{"compound": "GaAl3PAs3", "space_group": "Cm", "system": "(010) surface, 6.0 Å film", "method": "HSE06@PBE", "computed lowest direct band-gap energy E_dir [eV]": 1.059}
{"compound": "MoW6", "space_group": "C2/m", "system": "(110)-oriented surface, 13.0 Å slab", "method": "r2SCAN+SOC", "work function [eV]": 4.61}